Simulation summary

| Compound | Symmetry | Method | Compression modulus [GPa] |
|---|---|---|---|
| Ti3Nb3SbTe13 | R3m, #160 | r2SCAN+rVV10 | 91 |
| Li12Mg4Pd5Ge5Te3 | R3m, #160 | r2SCAN+rVV10 | 56 |